First-principles data

At the vdW-DF-C09 level, Ca2Fe2OS2F2 [I4/mmm, no. 139] shows an electronic DOS in a window of about ±0.2 eV centered on the Fermi energy of 0.526 states/eV per atom, a spin polarization P close to the Fermi level of -38.74 % and a maximum local spin moment of 2.841 μ_B.